Simulation summary

Formula, Space group, Theory, Mass density [g/cm3], Formation energy ΔEcp relative to the most competing phases [meV atom⁻¹]
tetragonal CdZnV4O8 (cadmium zinc vanadium oxide), I-4, r2SCAN+U, 5.38, 12